DFT results

| compound | system | theory | m(Se) within the atomic spheres at t = 21.75 fs [μB] | m(Se) within the atomic spheres at t = 52.2 fs [μB] | m(Se) within the atomic spheres at t = 91.16 fs [μB] | m(Se) within the atomic spheres at t = 127.16 fs [μB] | m(Se) within the atomic spheres at t = 175.16 fs [μB] | m(Se) within the atomic spheres at t = 217.16 fs [μB] |
|---|---|---|---|---|---|---|---|---|
| single-layer WSe₂ nanosheet | recoil ejection of Se from the surface, one trajectory, outermost Se atom with 3 Se-W bonds to the surface given 7.022 eV at 50° from the outward surface normal, random unshadowed azimuth, cell area 1.51 nm², T = 0 K | r²SCAN molecular dynamics | 0.00 | 0.27 | 0.65 | 0.83 | 1.00 | 1.07 |